DFT results

MgCdZn2S4 (space group P3m1), (11-20) facet, 7.8 Å thick film
functional: HSE06@PBE
E_vac − E_VBM: 6.9 eV

Chevrel-phase lanthanum molybdenum sulfide, La_Mo^{0} center, calculated in a cell of 30 atoms
functional: DFT-PBE
mean density of states in a window of roughly ±0.4 eV centred on EF: 0.251 states/eV per atom